Calculations on the Ni4ZnZr(211) surface [F-43m, No. 216] (no spin) with RPBE yield a surface energy γ of 1.8 J m⁻².